Simulation summary

crystal, space group, system, method, remark, result, lab value
monoclinic LuSnSbO₆, P2₁/c, -, r²SCAN, -, V/N 12.3 A^3/atom, -
tetragonal LaCu₂Sn₂ (112) surface, P4/nmm, -, PET-MAD, -, "MLIP transition-state energy for H₂ dissociation on MLIP-relaxed structures 0.07 eV; adsorption energy of intact H₂ from a machine-learned potential, with geometries optimized by the same potential -0.11 eV; H₂ dissociation final-state energy E_FS (adjacent fragments, ML potential energies and geometries) -0.52 eV", -
Pb3Ta4O13, R3m, -, r²SCAN, -, theoretical density 8.70 g/cm³; E_compound − E_competing phases 12 meV per atom; E_coh 6.50 eV per atom, -
"SV⁰ in 3C-SiC with cap C and side Ge and back Sn at (−2, +2, −2)% strain", -, -, VASP (PBE), -, D 1522 MHz; rhombic zero-field splitting 265 MHz; ¹³C isotropic hyperfine constant a at the C1 site 56.4 MHz; carbon-13 dipolar hyperfine constant b at the C1 site 12.2 MHz, -
orthorhombic Ba₅LaBi₃, Fmmm, -, GGA-PBE, -, E_compound − E_competing phases 50 meV per atom, -
2H-LiNbS₂ (0001) surface, -, against: TiO2, "band alignment (HSE06, as a correction to r²SCAN+rVV10)", -, "CBO with respect to rutile TiO₂ (HSE06, lowest-energy surface) 4.07 eV; hole barrier height from rutile TiO₂ (HSE06) -6.21 eV; limiting carrier injection barrier from rutile TiO₂ (HSE06) -6.21 eV", -
orthorhombic BaBe₃O₄H₂, Ama2, -, r²SCAN, -, theoretical density 4.32 g/cm³; E_coh 5.25 eV per atom, -
tetragonal ThCu₂Si₂ (103) surface, I4/mmm, -, r²SCAN+rVV10, -, E_surf 1.53 J/m2, -
orthorhombic BaCaSi, Pnma, -, r²SCAN, -, E_form -0.54 eV per atom, -
tetragonal LuUO₄, P4/mmm, -, r²SCAN, the magnetic order is undecided, max. atomic moment 0.96 Bohr magnetons; J_s 0.16 T; absolute spin polarisation at the Fermi level 100 %; ferromagnetic stabilization energy relative to the lowest competing magnetic order 0.0 meV per magnetic atom, -
VCr2B4, Immm, -, r²SCAN, -, E_form -0.58 eV per atom, -
rhombohedral KLu₂AgS₄, R3m, -, r²SCAN, -, electron effective mass 0.79 m0, -
tetragonal Ti₂NbMoCu₂, P4mm, -, r²SCAN, -, E_form -0.14 eV per atom, -
HfGeAs, P4/nmm, -, GGA-PBEsol, -, E_form -0.73 eV per atom, -
tetragonal NdCoSi₃, I4mm, -, r²SCAN, 4f moments left out, magnetic moment per atom 0.00 μB per atom, -
rhombohedral CaLa₂TiO₆, R3̄, -, r²SCAN, -, magnetic moment per atom 0.00 μB per atom, -
orthorhombic ScAl₂N₃, Cmc2₁, -, r²SCAN, -, G 88 GPa; Young's modulus 227 GPa, -
CsCl-type CoAl, -, -, r²SCAN, -, magnetic moment per atom 0.00 μB per atom, -
hexagonal BaPd₂ (0001) surface, P6/mmm, -, GGA-PBE, -, work function Φ 1.81 eV, -
HfPd2, I4/mmm, (101) surface, r²SCAN, -, E_surf 2.00 J/m2, -
Ca defect in Ga₂₂In₁₄N₃₆ (layer thickness 10 nm), -, -, VASP (PBE+U), -, defect energy level relative to the valence band maximum 0.4730 eV; barrier to non-radiative electron capture 0.647 eV; base-10 logarithm of the SRH lifetime τ_SRH -3.96 s; common logarithm of the IQE at 10 amperes per square centimeter 1.91 %, -
"Si: silicon with 1 C, 2 O and 1 H added, and 1 Si removed, structure 57a550", -, -, our DFT code (PBEsol), -, ΔE vs. initial structure 0.05 eV, -
tetragonal Cs₂PdBr₄F₂ (310) surface, I4/mmm, -, r²SCAN+rVV10, -, E_surf 0.27 J/m2, -
Rb3TaS4, P-421c, -, HSE, -, calculated direct band gap 3.66 eV, -
half-Heusler TiCoSb (110) surface, -, without spin polarization, r²SCAN+rVV10, -, E_surf 2.17 J/m2, -
rhombohedral Li₂Sr₃Rh₇ (011̄8) surface, R3̄m, -, r²SCAN, -, E_surf 1.17 J/m2, -
tetragonal Pd₅CdP (001) surface, P4/mmm, -, "learned potential, on a structure that it relaxed and DFT didn't", -, E_ads(H) (MLIP relaxation and energy) -0.38 eV, -
Cd2GeO4, Pna21, -, r²SCAN+rVV10, -, theoretical density 6.61 g/cm³; E_compound − E_competing phases 23 meV per atom; E_coh 4.17 eV per atom, "Cd2GeO4 (olivine, Pnma): density 6.4 g/cm³ (direct density measurement)"
tetragonal Cs₂YbI₂Br₂, I4/mmm, -, r²SCAN+rVV10, -, E_form -1.90 eV per atom, -
tetragonal Ba₂CdAs₂, I4/mmm, -, r²SCAN, -, theoretical density 4.65 g/cm³; E_compound − E_competing phases 118 meV per atom; E_coh 3.22 eV per atom, -
rhombohedral Cu₃RhCl₆, R3̄, -, r²SCAN, -, magnetic moment per atom 0.00 μB per atom, -
rhombohedral Cs₃Ta₆Sn₂Sb₈ (0001) surface, R3̄m, -, r²SCAN+rVV10, -, E_surf 0.17 J/m2, -